C7H6ClNO5 in P21
functional: r2SCAN+rVV10 shifted to the HSE06 gap
n(589 nm) at 45° from c: 1.48
RI at 589 nm (along b): 1.90
index of refraction at 589 nm along a principal axis tilted 39° from a: 1.98

tetragonal ordered W$_{0.1}$Mo$_{0.9}$ in P4/mmm, tetragonal
functional: r2SCAN meta-GGA
ε″ (interband, 0.5 eV): 19
ε″ (interband, 0.75 eV): 20
ε″ (interband, 1 eV): 21
ε″ (interband, 1.25 eV): 18
ε″ (interband, 1.5 eV): 21
ε″ (interband, 2 eV): 30

Y2CrZnC in P4/mmm
functional: r2SCAN meta-GGA
electronic density of states at the Fermi level N(E$_F$): 0.31 per eV per atom

U2Mn2C3 in C2/m
functional: r2SCAN meta-GGA
DOS at the Fermi level (SOC included): 0.66 per eV per atom